First-principles data

At the r2SCAN meta-GGA level, BaZrSe3 [Cmmm] shows a lowest zone-center optical phonon frequency (negative if imaginary) of 10.24 1/cm.

According to DFT-LDA, LiPd2H [Fd-3m] has a heat of formation of -0.13 eV atom⁻¹.